Calculated properties

GGA-PBEsol run on tetragonal zircon bismuth vanadium tetraoxide, Ni_Bi, 1/8 substitution finished: total magnetic moment per cell = 3 Bohr magnetons, maximum local spin moment = 1.779 Bohr magnetons
GGA-PBEsol run on HfZrGe2As2 (P4mm), neutral Zr-on-Hf antisite, 24-atom cell finished: D(E) averaged from about 0.4 eV below to about 0.4 eV above EF = 0.330 states/eV per atom
HSE run on (001) PtSbAs surface (P213, cubic), 12.4 Å thick (remark: doubtful: it includes the strain energy of another functional's geometry) finished: surface energy = 0.99 J m-2
PET-OMat-S (machine-learned potential) run on Ni6AuAg3InSn (P3m1, trigonal) finished: ΔHf = 0.05 eV atom⁻¹
GGA-PBEsol run on (100) MgAuCu2 surface (I4/mmm, tetragonal), 7.7 Å thick finished: work function = 4.16 eV
DFT-LDA run on ScTaO4 (P2/m), sheet, 2 layers finished: IP = 8.33 eV
DFT-LDA run on (11-20) SrBeSbH surface (P3m1, trigonal), 16.8 Å thick (remark: doubtful: it includes the strain energy of another functional's geometry) finished: surface energy = 0.95 J m-2
r²SCAN+rVV10 run on AZTS (I-42m, tetragonal) finished: theoretical largest Eg near the Fermi energy = 0.634 eV, theoretical highest occupied to lowest unoccupied eigenvalue gap = 0.634 eV
r²SCAN run on Mg3Y2Cu (R-3m), Sc substituting for Y, 1 in 8 finished: D(E) averaged from about 0.4 eV below to about 0.4 eV above EF = 0.837 states/eV per atom
r²SCAN run on (110) La2BiTe surface (I41/amd, tetragonal), 9.2 Å thick finished: average nearest-neighbor distance = 3.211 Å, slab thickness d between the centres of the outermost atoms = 7.320 Å, shortest interatomic distance = 3.142 Å
r²SCAN run on (101) tetragonal rutile tin(IV) oxide surface, 13.3 Å thick finished: theoretical smallest valence-to-conduction band gap at the same k-point = 1.299 eV [experimental value: bulk SnO2 (rutile, P42/mnm): band gap = 3.7 eV (0 K)]
GGA-PBEsol run on Nb4GaS8 (F-43m, cubic), Vac_S^0 (4-fold site), calculated in a cell of 26 atoms finished: D(E) averaged from about 0.4 eV below to about 0.4 eV above EF = 0.426 states/eV per atom
HSE run on D03 Ta3W (Fm-3m), (110) surface, 9.2 Å film finished: work function = 4.90 eV
r²SCAN run on (0001) VMo6 surface (R-3m, rhombohedral), 18.8 Å thick finished: work function = 4.00 eV
r²SCAN run on Ta4Mo3 (P6/mmm, hexagonal) finished: ΔHf = -0.02 eV atom⁻¹
PET-OMat-S (machine-learned potential) run on Ba2LiAg3In4 (P-4m2, tetragonal) finished: cell volume per atom = 28.0 A^3/atom